Computed values

WSI₄ (space group P1̄, No. 2) by HSE12s -> computed E_g^dir 1.228 eV, median energy of optical excitations 2.834 eV
CaUSi₄ (space group I4̄m2, No. 119) by PBEsol -> net spin moment 0.34 μB/atom
RaMnSeO₆ (space group P312, No. 149), at 6 GPa by HSE06 -> net spin moment 0.33 μB/atom
Ti₂S₂SeTe (space group Pm, No. 6) by HSE06 (remark: doubtful: it includes the strain energy of another functional's geometry) -> formation energy -1.12 eV per atom
ZnTiF6 (space group Fm-3m), at 16 GPa by LC-ωPBE -> computed E_g 12.02 eV
Pb2AuO2I (space group R-3m) by LDA -> harmonic mean of the directional hole effective masses 0.895 m₀, Voigt–Reuss–Hill shear modulus 8.78 GPa, VRH Young's modulus 25.15 GPa, elastic tensor component C11 72.59 GPa, elastic tensor component C12 50.19 GPa
Ba2In7Sn (space group P-4m2), at 1 GPa by r²SCAN -> relative volume variation -2.307 %
Ni₂Co₅Cu (space group Cmmm, No. 65) by PET-OMat-S (machine-learned potential) (remark: without LO-TO splitting) -> ω_max(Γ) 283 cm-1
Mn₂RuC₆As₆ (space group P3̄1m, No. 162) by r²SCAN (remark: not the ground state) -> net spin moment 0.00 μB/atom
CoNi3 (space group I4/mmm) by HSE06 -> net spin moment 1.07 μB/atom; vs measured: Co0.25Ni0.75 (alloy, fcc, Fm-3m): saturation moment per atom = 0.876 μB (298 K)
FeCo₄Ga₃ (space group Pmmm, No. 47) by MS-B86bl (remark: doubtful: it includes the strain energy of another functional's geometry) -> formation energy -0.30 eV per atom
Fr2KGaCl6 (space group Fm-3m) by HSE06 -> strong optical absorption onset E_onset at 10 μm⁻¹ 5.840 eV, power reflection coefficient at 589 nm 6.601 %, refractive index at 589 nm 1.692, k at 589 nm 0.000, refractive index at 193 nm 1.783, k at 193 nm 0.070
NaRuO₃ (space group P2₁/c, No. 14) by PBEsol -> Voigt–Reuss–Hill shear modulus 11.93 GPa, VRH Young's modulus 32.24 GPa, Poisson's ratio (Voigt–Reuss–Hill average) 0.351, longitudinal wave speed c_L in a polycrystal 3.989 km s⁻¹, polycrystalline transverse sound velocity 1.911 km s⁻¹, θ_D from the mean sound velocity 246.5 K
BaAuSn (space group P6̄m2, No. 187) by PBEsol -> elastic tensor component C13 36.42 GPa, elastic tensor component C33 33.35 GPa, elastic tensor component C44 25.67 GPa, Poisson's ratio (Voigt–Reuss–Hill average) 0.295, longitudinal wave speed c_L in a polycrystal 2.856 km s⁻¹, polycrystalline transverse sound velocity 1.540 km s⁻¹
Y2ScAlN4 (space group I-4m2) by AM05 -> harmonic mean of the directional hole effective masses 0.368 m₀, median energy of optical excitations 4.184 eV
Fe₈Co₃Pt₂Ni₃ (space group Amm2, No. 38) by PET-OMat-S (machine-learned potential) -> volume 12.0 Å^3/atom
NbGe₂O₆ (space group P3̄1m, No. 162) by mBEEF -> formation energy -2.07 eV per atom
RbK₂Cu₃Sb₂ (space group R3̄m, No. 166) by r²SCAN -> harmonic mean of the directional hole effective masses 0.647 m₀, Voigt–Reuss–Hill shear modulus 11.61 GPa, VRH Young's modulus 29.64 GPa, elastic tensor component C11 36.19 GPa, elastic tensor component C12 13.43 GPa
Sc₄AgNi₂Li (space group R3̄m, No. 166) by BEEF-vdW -> N(E) within ~0.2 eV of E_F 0.771 states/eV per atom
Ga4NP2Sb (space group Pm) by PET-MAD-S 1.6 (machine-learned potential) -> bulk modulus 78 GPa
Pb₃HgTe₄ (space group P1̄, No. 2), P-1 order by PBEsol (remark: doubtful: a label or description may not fit the structure that was computed) -> computed E_g 0.00 eV
CaCrCoC₂ (space group I4̄m2, No. 119), spins 120° spiral by rVV10 -> volume 12.5 Å^3/atom
Sb₂Ga₂SSe₅ (space group Cm, No. 8), +1.5% uniaxial strain along [001], other dimensions held by r²SCAN+D3(BJ) -> ΔE vs. the undeformed cell 1.157 meV per atom, uniaxial stress (tension positive) 1.089 GPa
CaGdSeS (space group P4mm, No. 99) by r²SCAN (remark: not the ground state) -> bulk modulus 71 GPa
C₃₁H₁₆Br₂N₉ (space group P1̄, No. 2), at 3 GPa by rVV10 (remark: doubtful: the cell isn't fully relaxed; without LO-TO splitting) -> ω_max(Γ) 3238 cm-1
TiSn₂S₂Te₂Se₂ (space group C2/m, No. 12) by rev-vdW-DF2 -> formation energy -0.51 eV per atom
SrLaAlO4 (space group I4mm) by TPSS -> volume 12.8 Å^3/atom
chalcopyrite-type ZGP, -1.5% biaxial strain in the (110) plane by PBEsol (remark: doubtful) -> conduction-band effective mass 0.38 m₀
MnFeCo₄Ga₂ (space group R3̄m, No. 166), R-3m order with 50% unlike pairs by r²SCAN -> formation energy -0.23 eV per atom
Ti₅Al (space group P6̄2m, No. 189) by PBEsol -> computed E_g 0.00 eV
C₄H₃N₃ (space group Pc, No. 7) by LDA (remark: doubtful) -> harmonic mean of the directional hole effective masses 4.923 m₀
CaInSeS (space group R3m, No. 160) by LDA -> N(E) within ~0.2 eV of E_F 0.672 states/eV per atom, average band velocity magnitude at E_F 2.500 10⁵ m/s